Computed values

half-Heusler TiIrAs in F-43m, at 4 GPa by PET-OMAD-S (machine-learned potential) (remark: without LO-TO splitting) -> highest Γ-point phonon frequency 263 1/cm
As1 Au1 C1 O1 in P2₁/m, on the lattice of AgAsCO by HSE06+D3(BJ) (remark: without LO-TO splitting) -> highest Γ-point phonon frequency 2046 1/cm
Co1 Ni7 in Fm3̄m by GGA-PBEsol -> spin polarization around the Fermi energy -80.22 %, isotropic shear modulus μ (Hill approximation) 114.4 GPa, Young's modulus (Voigt–Reuss–Hill average) 295.4 GPa, second-order elastic constant C11 331.0 GPa, second-order elastic constant C12 187.6 GPa, second-order elastic constant C44 156.6 GPa
Co1 Fe7 in Fm3̄m by PET-OMat-S (machine-learned potential) -> volume 10.6 Å3/atom
Al1 B1 Ga2 N3 Sb1 in Pm by LAK -> DOS near EF (about ±0.2 eV) 0.061 states/eV per atom
Hf2 Se8 Sn1 Zr1 in C2/m by r²SCAN+rVV10 -> volume 25.8 Å3/atom
MgHgI2 in P63/mmc by HSE -> calculated energy gap 3.38 eV
rocksalt GaN in Fm3̄m, +2% uniaxial strain along [001] by PBEsol on HSE06 bands + SOC -> μn (directional avg., T = 300 K) 627.3 cm2/V·s, μe along the stress axis at room temperature 709.9 cm2/V·s, electron mobility μe at room temperature averaged over directions normal to the stress axis 586.0 cm2/V·s, one-third of the trace of the hole mobility tensor at room temperature 79.19 cm2/V·s, longitudinal hole mobility μh (along the stress, T = 300 K) 28.29 cm2/V·s, mean transverse hole mobility μh (⊥ loading axis, T = 300 K) 104.6 cm2/V·s [expt.: unstrained GaN (P63mc): electron mobility = 900 cm²/(V s) (bulk); unstrained GaN (wurtzite, P63mc): hole mobility = 30 cm²/(V s)]
Hf2 N1 Sc1 in Cmmm by r²SCAN+SOC -> volume 17.7 Å3/atom
Co1 F6 Ga1 in R3̄ by r²SCAN -> volume 11.6 Å3/atom
Mo2InGaO8 in Imm2 by HSE -> largest local spin magnetic moment μ_spin 0.692 μ_B, mixing energy relative to MoGaO₄ and MoInO₄ in the I41md structure 25.67 meV atom⁻¹
S5 Se1 Sn2 W1 in P3m1 by r²SCAN+rVV10 -> crystallographic density Dx 5.583 g/cc, ⟨dNN⟩ 2.532 angstrom, lattice parameter along the a axis 3.562 angstrom, unit-cell parameter c 17.88 angstrom, average W-site bond length (6 nearest neighbors) 2.473 angstrom
Ga3 In2 N7 Sc2 in R3m by HSE (remark: doubtful) -> direction-averaged hole mass mh (harmonic mean) 0.642 m_0
Cl2 Li1 Tl1 in Cmcm, -3% biaxial strain in the (010) plane by r²SCAN -> volume 24.9 Å3/atom
Al1 Mg1 Ni2 in P6₃/mmc by rev-vdW-DF2 -> formation energy per atom -0.36 eV/atom
Mg2Pd3Sb in P-3m1, +1.2% biaxial strain in the (0001) plane by r²SCAN+SOC -> volume 16.8 Å3/atom